DFT results

Calculations on hexagonal TiTa3B8 (P6/mmm) with r²SCAN (remark: with spin-orbit coupling) yield a formation energy ΔEcp relative to the most competing phases of 42 meV per atom.